DFT results

According to PET-OMAD-S (machine-learned potential), the (001) surface of Mg2GaAl2 (space group P2/m) (6.9 Å film) has a surface energy of 0.94 J/m2.
At the HSE level, a (110)-oriented surface of V3Cr2Ru (space group P4/mmm, No. 123) (film thickness 4.1 Å) (remark: doubtful: it includes the strain energy of another functional's geometry) shows a surface energy of 3.40 J/m2.